Computed values

Crystal; Symmetry; System; Theory; Result
orthorhombic magnesium indium chromium oxide MgInCrO4; Imma; -; DFT-r2SCAN; "density ρ 5.23 g/cm^3; decomposition energy ΔEd (compound minus competing phases) 65 meV per atom; cohesive energy Ec 5.05 eV per atom"
hexagonal potassium cadmium arsenide KCdAs; P6_3/mmc; neutral Cd vacancy; DFT-r2SCAN; total magnetic moment change ΔM upon vacancy formation 0.00 μ_B
monoclinic Sb5Se5S2; C2/m; (001) surface; r2SCAN+D4; E_surf 0.2 J/m^2
SnS2; I4/mcm; -; r2SCAN+rVV10; atomic volume 22 Å3/atom